As₄GaIn₄P (R3m) by DFT (PBEsol) (remark: without LO-TO splitting) -> highest-frequency Γ mode without LO–TO splitting 338 cm^-1
IrScYZn (F-43m) by MACE-MPA-0 (machine-learned potential) -> polycrystalline longitudinal sound velocity 3.948 km s⁻¹, aggregate shear-wave velocity VS 1.667 km s⁻¹, elastic Debye temperature θD 208.5 K
Cd₂InPt (P4/mmm) by MACE-MPA-0 (machine-learned potential) (remark: without LO-TO splitting) -> highest-frequency Γ mode without LO–TO splitting 147 cm^-1
As2OSe2 (C2/m) by AK13 -> average electronic part of the relative permittivity 7.830, directionally averaged long-wavelength refractive index 2.798
cubic perovskite CsMgCl3 (Pm-3m) by DFT (PBEsol) -> polycrystalline shear modulus in the Voigt-Reuss-Hill approximation 21.89 GPa, aggregate Young's modulus Y (VRH) 54.49 GPa, single-crystal elastic constant C11 63.71 GPa, single-crystal elastic constant C12 21.49 GPa, single-crystal elastic constant C44 22.43 GPa
Pb₃S₃TeZn (Pm) by HISS -> calculated band gap 1.9 eV
CdZn5S4Te2 (P3m1) by hybrid DFT (HSE06) -> E_form -0.7 eV/atom
AlPS3Se (P1), -0.8% biaxial strain in the (001) plane by DFT (LDA) -> calculated smallest direct gap 2.076 eV
LiTe₂V (P6₃/mmc), biaxial ε∥ = -1%, (0001) plane by DFT (PBEsol) -> strain energy 1.626 meV/atom, mean in-plane stress σ∥ (positive = tensile) -1.223 GPa
BaRh3Sn2 (P6/mmm) by DFT (r2SCAN) -> direction-averaged ωp 4.326 eV, ωp (basal plane) 2.818 eV, ωp ∥ c 6.345 eV, direction-averaged ρλ 18.47 10⁻¹⁶ Ω m², bulk resistivity × MFP, basal plane 33.71 10⁻¹⁶ Ω m², ρ0 × λ (∥ c) 9.703 10⁻¹⁶ Ω m²
BaCaZn (P4/mmm) by DFT (r2SCAN) -> phonon-limited basal-plane resistivity at 300 K 27.81 uOhm cm, e-ph resistivity at 300 K (I ∥ c) 48.09 uOhm cm, electron-phonon coupling strength λ 0.359, electron MFP at 300 K 6.622 nm
cinnabar-type cadmium telluride by PET-MAD-S 1.6 (machine-learned potential) -> softest optical mode frequency at q = 0 (negative if unstable) 25.39 cm^-1